crystal & symmetry & functional & calculated energy gap [eV] \\
\hline
hexagonal CsLuTe₂ (cesium lutetium telluride) & No. 194 & CAM-B3LYP+SOC & 4.4 \\